* non-crystalline In–Ga–Zn oxide with [In]:[Ga]:[Zn] = 1:1:2, H on metal at an O vacancy holding two H (charge +2): r2SCAN (remark: such values missed their lab check, which had only other elements; a learned potential made the glass; some sites include a lasting rearrangement of the glass) mean magnitude of the ²H quadrupolar coupling constant C_Q over 8 sites 0.047 MHz, unsigned quadrupolar coupling C_Q of the ²H nucleus, lowest value among 8 sites 0.032 MHz, largest absolute ²H quadrupole coupling constant C_Q among 8 sites 0.066 MHz, 1σ scatter of absolute ²H C_Q values over 8 sites 0.012 MHz
* amorphous Ga-Zn oxide (Ga:Zn = 2:1), H on metal at an O vacancy holding one H (charge -1; with two electrons trapped on metals): HSE06 on r2SCAN geometries (remark: such values missed their lab check, which had only other elements; a learned potential made the glass; some sites may ionize in a larger cell; some sites include a lasting rearrangement of the glass) average of abs(C_Q) for hydrogen-2 over the 11 sites where it is bound to 1 Ga and 1 Zn 0.076 MHz
* amorphous InGaO_x (In/Ga = 1/5), H on metal at interstitial H (charge -1): r2SCAN (remark: such values missed their lab check, which had only other elements; a learned potential made the glass; some sites include a lasting rearrangement of the glass; most sites probably have a lower form) mean magnitude of the ²H quadrupolar coupling constant C_Q over 32 sites 0.070 MHz, unsigned quadrupolar coupling C_Q of the ²H nucleus, lowest value among 32 sites 0.037 MHz, largest absolute ²H quadrupole coupling constant C_Q among 32 sites 0.093 MHz, 1σ scatter of absolute ²H C_Q values over 32 sites 0.015 MHz, size of the quadrupole coupling C_Q of ²H, mean over the 14 sites where it's bonded to 1 Ga 0.078 MHz, size of the quadrupole coupling C_Q of ²H, mean over the 6 sites where it's bonded to 2 Ga 0.062 MHz
* amorphous InGaO_x (In/Ga = 1/1), H on metal at an O vacancy holding one H (charge -1; with two electrons trapped on metals): HSE06 on r2SCAN geometries (remark: such values missed their lab check, which had only other elements; a learned potential made the glass; some sites may ionize in a larger cell; some sites aren't minima in HSE06; some sites include a lasting rearrangement of the glass; most sites are probably less stable than at charge +1) size of the quadrupole coupling C_Q of ²H, mean over the 7 sites where it's bonded to 2 In 0.056 MHz, average of abs(C_Q) for hydrogen-2 over the 15 sites where it is bound to 1 In and 1 Ga 0.075 MHz
* amorphous InGaO_x (In/Ga = 3/1), H on metal at an O vacancy holding one H (charge +1): LAK on r2SCAN geometries (remark: such values missed their lab check, which had only other elements; a learned potential made the glass; some sites aren't minima in HSE06; some sites include a lasting rearrangement of the glass) average of abs(C_Q) for hydrogen-2 over the 6 sites where it is bound to 1 In and 1 Ga 0.068 MHz
* non-crystalline In–Ga–Zn oxide with [In]:[Ga]:[Zn] = 3:1:1, H on metal at an O vacancy holding two H (charge +2): r2SCAN (remark: such values missed their lab check, which had only other elements; a learned potential made the glass; some sites include a lasting rearrangement of the glass) mean magnitude of the ²H quadrupolar coupling constant C_Q over 8 sites 0.053 MHz, unsigned quadrupolar coupling C_Q of the ²H nucleus, lowest value among 8 sites 0.030 MHz, largest absolute ²H quadrupole coupling constant C_Q among 8 sites 0.072 MHz, 1σ scatter of absolute ²H C_Q values over 8 sites 0.016 MHz
* non-crystalline In–Ga–Zn oxide with [In]:[Ga]:[Zn] = 2:1:3, H on metal at an O vacancy holding two H (charge 0): HSE06 on r2SCAN geometries (remark: such values missed their lab check, which had only other elements; a learned potential made the glass) mean magnitude of the ²H quadrupolar coupling constant C_Q over 14 sites 0.060 MHz, unsigned quadrupolar coupling C_Q of the ²H nucleus, lowest value among 14 sites 0.034 MHz, largest absolute ²H quadrupole coupling constant C_Q among 14 sites 0.091 MHz, 1σ scatter of absolute ²H C_Q values over 14 sites 0.016 MHz, size of the quadrupole coupling C_Q of ²H, mean over the 4 sites where it's bonded to 2 In 0.048 MHz, average of abs(C_Q) for hydrogen-2 over the 3 sites where it is bound to 1 In and 1 Zn 0.055 MHz
* amorphous InZnO_x (In/Zn = 1/1), hydroxyl's H at interstitial H (charge +1): HSE06 on r2SCAN geometries (remark: such values missed their lab check, which had only other elements; a learned potential made the glass; some sites aren't minima in HSE06; some sites include a lasting rearrangement of the glass) ²H C_Q magnitude (mean of the 6 sites on O bonded to 1 In and 2 Zn) 0.235 MHz, ⟨abs(C_Q)⟩ of ²H over 4 sites whose O is bonded to 3 Zn 0.202 MHz
* non-crystalline In–Ga–Zn oxide with [In]:[Ga]:[Zn] = 3:2:1, H on metal at interstitial H (charge -1): HSE06 on r2SCAN geometries (remark: such values missed their lab check, which had only other elements; a learned potential made the glass; some sites aren't minima in HSE06; some sites include a lasting rearrangement of the glass; most sites probably have a lower form) mean magnitude of the ²H quadrupolar coupling constant C_Q over 32 sites 0.061 MHz, unsigned quadrupolar coupling C_Q of the ²H nucleus, lowest value among 32 sites 0.038 MHz, largest absolute ²H quadrupole coupling constant C_Q among 32 sites 0.088 MHz, 1σ scatter of absolute ²H C_Q values over 32 sites 0.014 MHz, size of the quadrupole coupling C_Q of ²H, mean over the 3 sites where it's bonded to 1 In 0.053 MHz, size of the quadrupole coupling C_Q of ²H, mean over the 10 sites where it's bonded to 2 In 0.058 MHz